| formula | symmetry | theory | remark | ratio of the lattice thermal conductivity in r2SCAN at 300 K in the best direction to that in the worst | lattice thermal conductivity in r2SCAN at 300 K in the worst direction [W/(m K)] | mean lattice thermal conductivity at 300 K by the Boltzmann equation in r2SCAN [W/(m K)] |
|---|---|---|---|---|---|---|
| GdAlO3 perovskite | #62 | Boltzmann equation in r2SCAN | without scattering by spins | 1.3 | 8.64 | 9.90 |
| CdMn5Al4As4Se6 | #6 | Boltzmann equation in r2SCAN | without scattering by spins | 2.2 | 3.97 | 6.09 |